LDA run on Al₂B₃N₄P (Cm), 3 GPa finished: cell volume per atom = 10.3 Å³ per atom
MACE-MPA-0 (machine-learned potential) run on Zn₂PbSn (Pm) (remark: doubtful) finished: cell volume per atom = 23.1 Å³ per atom
PBE run on TiVW₂N₂ (C222) finished: cell volume per atom = 11.7 Å³ per atom
PBE+rVV10L run on VTaSe₄ (P-6m2), ε_biax = +1.6% in the (0001) plane, all other strains zero finished: net spin moment = 0.15 Bohr magnetons per atom
LDA run on In₄O₄SeS (P-6m2), under biaxial strain of -0.5% in the (0001) plane finished: strain-induced change in total energy = 0.575 meV atom⁻¹, mean in-plane normal stress in the tension-positive convention = -1.070 GPa
HSE06@PBE run on HfSnSi₂O₈ (Pm), under biaxial strain of +1% in the (001) plane finished: calculated bandgap = 4.26 eV
SevenNet-0 (machine-learned potential) run on Pb₃GeSn₂ (Imm2) (remark: doubtful: it relaxed to a cell whose proportions differ from the given one's by over 8%; without LO-TO splitting) finished: top zone-centre optical mode = 183 cm^-1
PBE run on ScInNb2S4Se4, sheet, +2% biaxial strain in its plane finished: strain-induced change in total energy = 4.140 meV atom⁻¹, mean in-plane stress (σxx + σyy)/2 (negative in compression) = 0.959 N/m
LAK run on tetragonal Mn2Sb (P4/nmm) (remark: not the ground state) finished: near-Fermi-level density of states (DOS, window half-width ≈ 0.2 eV) = 0.619 states/eV per atom, spin polarisation near the Fermi level = -44.40 %, maximum atom-resolved spin moment = 3.994 Bohr magnetons [observed: ordered moment = 2.13 μB (Cu2Sb type, for Mn, M(I) site)]
rVV10 run on WMoO₆ (Pm), under biaxial strain of -1.5% in the (001) plane (remark: doubtful) finished: electron effective mass = 0.69 m₀
PBEsol run on Cs₂TeBrF₆ (Fm-3m) finished: formation energy from the elements = -2.06 eV per atom
PET-OMat-S (machine-learned potential) run on IrNiGeSi (P2₁/m) finished: Voigt–Reuss–Hill shear modulus = 66.97 GPa, Young's modulus (Voigt–Reuss–Hill average) = 177.1 GPa
PET-OMAD-S (machine-learned potential) run on Ta₃Nb₂N₅ (Amm2) finished: lowest Γ-point phonon frequency excluding acoustic modes (imaginary reported as negative) = 87.12 cm^-1
SevenNet-0 (machine-learned potential) run on Hf₂Zr₃Ti₂N₇ (C2/m), uniaxially strained by -1% along [001] finished: strain-induced change in total energy = 1.131 meV atom⁻¹, uniaxial stress (tension positive) = -3.207 GPa
PBEsol run on WGeSi (Ibam), uniaxially strained by -1.2% along [010] finished: near-Fermi-level density of states (DOS, window half-width ≈ 0.4 eV) = 0.202 states/eV per atom, strain-induced change in total energy = 2.879 meV atom⁻¹, uniaxial stress (tension positive) = -5.331 GPa
PBE run on δ-TaN (Fm-3m) finished: crystallographic density Dx = 15.03 g/cm³, mean nearest-neighbour (NN) spacing = 2.208 Å, cell length a = 4.417 Å, average Ta-site bond length (6 nearest neighbors) = 2.208 Å [observed: density = 15.6 g/cm³ (δ, fcc), a = 4.323 Å (cubic, powder)]
HSE06@PBE run on Al₄N₃P (P-6m2) finished: calculated lowest direct band-gap energy E_dir = 2.287 eV
PBEsol run on SnNF (F-43m) finished: crystallographic density Dx = 7.053 g/cm³, mean nearest-neighbour (NN) spacing = 2.264 Å, cell length a = 5.228 Å, average Sn-site bond length (8 nearest neighbors) = 2.264 Å
LDA run on Cd8S5Se3 (Pm), -0.5% uniaxial strain along [001] finished: strain-induced change in total energy = 0.115 meV atom⁻¹, uniaxial stress (tension positive) = -0.236 GPa
PBEsol+D3(BJ) run on MgGeN₂ (P3m1) finished: K0 = 138 GPa
PBEsol run on YGa₂N₃ (P2₁/m) finished: electron effective mass = 0.24 m₀
SevenNet-l3i5 (machine-learned potential) run on Fe3PtNi8 (Pmmm) finished: cell volume per atom = 11.5 Å³ per atom
GFN1-xTB (tight binding) run on GeSi₂ (P3m1), under biaxial strain of -2.4% in the (11-20) plane finished: calculated bandgap = 0.00 eV
MACE-MPA-0 (machine-learned potential) run on Zn₂PbAs (Pm) (remark: doubtful) finished: cell volume per atom = 22.0 Å³ per atom